Computed values

Q: What does WC give for RbKMn2Cl6 (Cmmm) (remark: doubtful: it includes the strain energy of another functional's geometry)?
A: The energy of mixing from KMnCl3 and RbMnCl3 in the P4/mbm structure is 2.016 meV/atom.